First-principles data

## Ti3CrN4 (titanium chromium nitride) (space group Pm-3m)
WC results
remark: doubtful: it includes the strain energy of another functional's geometry
energy of mixing from TiN and CrN in the Fm-3m structure: -30.25 meV/atom